First-principles data

[revTPSS] Pb₂HfSnO₆ (lead hafnium tin oxide) (P4/mmm), pressurized to 15 GPa: CBM effective mass = 0.25 m₀
[PBE+rVV10L] K2NaAsCl6 (Fm-3m), at 4 GPa: CBM effective mass = 0.50 m₀
[GFN1-xTB (tight binding)] PbSi5N8 (Pm) (remark: doubtful): CBM effective mass = 1.62 m₀
[PBE+D3(BJ)] ordered AlAs₀.₅Sb₀.₅ (P3m1): CBM effective mass = 0.11 m₀
[DFT (LDA)] MgCd2ZnS4 (Pm), +1.2% biaxial strain in the (001) plane: CBM effective mass = 0.16 m₀
[SCAN] In3AlB2N6 (Cm): CBM effective mass = 0.22 m₀
[DFT (r2SCAN)] K₅LiF₆ (potassium lithium fluoride) (P3̄m1): CBM effective mass = 0.57 m₀
[r²SCAN+rVV10] PbS (lead sulfide) (Cmcm) (remark: doubtful): CBM effective mass = 0.23 m₀ [experimental value: PbS (halite, Fm-3m): electron mass 0.16 m_e (density-of-states)]
[DFT-PBE] InGaAl₅As₇ (indium gallium aluminum arsenide) (Cm): CBM effective mass = 0.08 m₀
[DFT (r2SCAN)] delafossite-type TaCuN₂ (remark: doubtful): CBM effective mass = 0.35 m₀
[vdW-DF-cx] HfPN3 (Amm2): CBM effective mass = 0.50 m₀
[DFT (r2SCAN)] ordered Cd₀.₂₅Zn₀.₇₅O (Amm2): CBM effective mass = 0.12 m₀
[DFT-PBEsol] K₂SnCl₆ (potassium tin chloride) (P2₁/c), +2.4% biaxial strain parallel to (010), zero out-of-plane strain: CBM effective mass = 0.83 m₀
[DFT-PBE] Al₃P₂As (P3m1): CBM effective mass = 0.33 m₀
[DFT-PBEsol] Se (P3₁21): CBM effective mass = 0.08 m₀
[DFT-PBE] Sr₂CaMoO₆ (strontium calcium molybdenum oxide) (I4/m): CBM effective mass = 0.99 m₀
[PBEsol+D3] Zn₂CdS₂Te (Imm2), at the lattice parameters of MgZn₂S₂Te: CBM effective mass = 0.10 m₀
[DFT (r2SCAN)] wurtzite CdS (P6₃mc), at the lattice parameters of HgS: CBM effective mass = 0.15 m₀ [experimental value: unstrained CdS (P63mc): electron mass 0.2 m_e (at Γ)]
[vdW-DF] Ba₂SnZrO₆ (barium tin zirconium oxide) (P4/mmm): CBM effective mass = 0.39 m₀
[GLLB-SC] ordered GaP₀.₅As₀.₅ (Pm), -1.2% (010) biaxial strain: CBM effective mass = 0.39 m₀
[PBE+D3] Li₂SrSnS₄ (lithium strontium tin sulfide) (I4̄2m), pressurized to 1 GPa: CBM effective mass = 0.76 m₀
[r²SCAN+rVV10] CdGePb₂O₄ (I4mm): CBM effective mass = 1.66 m₀
[DFT-PBEsol] SiO₂ (Fddd), uniaxial [001] strain of +3.6%: CBM effective mass = 0.52 m₀ [experimental value: SiO2 (amorphous): electron mass 0.5 m_e (film, tunnelling effective mass, thermally grown thin oxide, Fowler-Nordheim tunnelling)]
[mBJ] ordered In₀.₅Ga₀.₅Se (I222): CBM effective mass = 0.46 m₀